At the r²SCAN level, Tl4OBr2 in P21/m shows a computed minimum direct band gap of 1.82 eV and a computed E_gap with SO coupling of 1.60 eV.
According to r²SCAN, NaAgY2S4 in Imma, #74 has a m*_DOS,e of 0.752 m₀, an effective electron mass mn* in the direction of lowest mass of 0.614 m₀, an electron effective mass in the heaviest direction of 0.75 m₀, a splitting between the lowest and next conduction bands at the conduction band minimum of 0.03 eV, a hole density-of-states effective mass of 1.501 m₀ and a lowest hole effective mass in any crystal direction of 0.45 m₀.
According to r2SCAN+rVV10, LiBiSe2 in R-3m has a minimum optical vibrational frequency of 58 cm^-1, a highest zone-centre vibrational frequency including the LO shift of 300 cm^-1 and a vibrational frequency of lithium moving in phase with its own copies of 203 cm^-1.
At the vdW-DF-cx level, K4OBr2 in C2/m, #12 shows a ρ of 2.72 g/cm^3 and an energy above the convex hull of competing phases of 28 meV atom⁻¹.
According to HSE, Al4Sb2O9 in Pbam, #55 has a computed band gap Eg of 4.12 eV.
At the r²SCAN level, ScO(OH)·H2O in P21, #4 shows a ρ of 2.40 g/cm^3, an energy above the convex hull of competing phases of 25 meV atom⁻¹ and a cohesive energy of 4.83 eV/atom. In the lab, Sc(OH)3 (Im-3) shows a density of 2.65 g/cm³.
At the HSE level, Pr4Sc3Rh5O18 in P21/c (remark: 4f levels left out) shows a computed band gap Eg of 2.53 eV.
At the r²SCAN level, InSbBr6 in C2, #5 shows an ε∞ (r2SCAN) of 4.45.
According to r²SCAN, AlRhO3 in R-3, #148 has an ε∞ (r2SCAN) of 5.85.
According to PET-MAD, harmonic, on a structure that the potential relaxed and DFT didn't, KSeO2F in Pc has a lowest Γ-point optical phonon frequency from a machine-learned potential (negative if imaginary) of 37 cm^-1, an ω_max(Γ) (MLIP, no LO-TO splitting) of 897 cm^-1, a MLIP-predicted frequency of the softest cell-doubling mode (negative for an unstable mode) of -42 cm^-1, a frequency of the most unstable phonon mode with a machine-learned interatomic potential (negative, or 0 if all modes are stable) of -42 cm^-1 and an upper limit of the phonon spectrum predicted by an ML potential of 924 cm^-1.
At the RPBE level, ZrBe2 in P6/mmm, #191 (compare: mixture) shows a volume calculated with the RPBE functional of 13.89 Å^3/atom and a RPBE formation energy of -0.175 eV/atom.
According to GGA-PBEsol, KPt2 in Pmma, #51 has a ρ of 10.37 g/cm^3 and a total DOS at the Fermi energy of 0.59 per eV per atom.